Simulation summary

Formula; Space group; Case; Theory; Remark; Result
Ag2TaNbO6; P4/m; -; mBJ; -; computed band gap 1.4 eV
MoSTe; Cm; -; PET-OMat-S+D3(BJ) (machine-learned potential); -; volume 21 Å³ per atom
matlockite (PbFCl); P4/nmm; -4.5% uniaxial deformation along [001]; GGA-PBEsol; without LO-TO splitting; highest zone-center phonon frequency 292 cm⁻¹
lanthanum vanadium silver oxide (LaV4Ag3O12); C2/m; -; PBE+U; -; volume 11 Å³ per atom